Simulation summary

Within hybrid DFT (HSE06), Ag2AuAsS4 (space group I-4) is found to have an ε$_{∞}$ of 8.05, a RI of 2.84, a refractive index anisotropy (Δn) of 0.100, a sub-bandgap reflectance of 0.229 and an electronic polarisability of 30.2 Å³ per formula unit. Within DFT (r2SCAN), Cu$_{2}$Al$_{2}$Se$_{3}$S (space group C2) is found to have an ε$_{∞}$ of 6.71, an ionic dielectric constant of 1.95, a RI of 2.59, a refractive index anisotropy (Δn) of 0.035, a sub-bandgap reflectance of 0.196 and an electronic polarisability of 26.0 Å³ per formula unit. AgAuIn2O4 (space group P-6m2) was studied in hybrid DFT (HSE06), where its ε$_{∞}$ equals 4.98, its RI equals 2.23, its refractive index anisotropy (Δn) equals 0.133, its sub-bandgap reflectance equals 0.145 and its electronic polarisability equals 16.1 Å³ per formula unit. Within r²SCAN and r²SCAN+rVV10, As$_{2}$S$_{3}$ (arsenic trisulfide) (space group R$\bar{3}$m) (remark: has imaginary modes) is found to have an ε$_{∞}$ of 19.5, a RI of 4.41, a refractive index anisotropy (Δn) of 1.833, a sub-bandgap reflectance of 0.398, an electronic polarisability of 20.9 Å³ per formula unit and an ω$_{LO}$,max of 324 1/cm. In experiments on As2S3 (P21/c), the electronic permittivity is 7.5. In experiments on As2S3 (amorphous), the refractive index is 2.4 (fiber glass). In experiments on As2S3 (orpiment, P21/c), the size of the birefringence is 0.6 (at 589 nm). Ba(OH)Br·2H2O (space group P4/nmm) was studied in r²SCAN and r²SCAN+rVV10, where its ε$_{∞}$ equals 2.89, its ionic dielectric constant equals 3.92, its RI equals 1.70, its refractive index anisotropy (Δn) equals 0.052, its sub-bandgap reflectance equals 0.067 and its electronic polarisability equals 11.0 Å³ per formula unit. Within hybrid DFT (HSE06), Ag$_{2}$Si$_{2}$O$_{5}$ (space group Pbcn) is found to have an ε$_{∞}$ of 3.00, a RI of 1.73, a refractive index anisotropy (Δn) of 0.085, a sub-bandgap reflectance of 0.072 and an electronic polarisability of 12.1 Å³ per formula unit. CaMg$_{2}$SbAs (space group P3m1) was studied in r²SCAN and r²SCAN+rVV10, where its ε$_{∞}$ equals 8.40, its ionic dielectric constant equals 6.08, its RI equals 2.90, its refractive index anisotropy (Δn) equals 0.065, its sub-bandgap reflectance equals 0.237 and its electronic polarisability equals 21.7 Å³ per formula unit. RbAuTe (rubidium gold telluride) (space group Pmma) was studied in hybrid DFT (HSE06), where its ε$_{∞}$ equals 5.80, its RI equals 2.41, its refractive index anisotropy (Δn) equals 0.936, its sub-bandgap reflectance equals 0.171 and its electronic polarisability equals 15.6 Å³ per formula unit.